Simulation summary

Calculations on In5Bi2Te (space group Cm) with r2SCAN+rVV10 yield a Drude plasma energy ħΩ_p of 5.44 eV, an RMS Fermi velocity of 8.62 ×10⁵ m/s, an electrical resistivity times electron MFP of 15.5 ×10⁻¹⁶ Ω m², a minimum plasma frequency of 4.88 eV, a ħω_p (max) of 6.13 eV and a resistivity scaling figure of merit ρλ for the best axis of 12.8 ×10⁻¹⁶ Ω m².

Calculations on Tl2OsCl6 (space group C2/m) with r2SCAN+rVV10 yield a m_h* along a of 2.8 m_e, a m*_h,∥c of 4.8 m_e and a hole effective mass along the b axis of 7.5 m_e.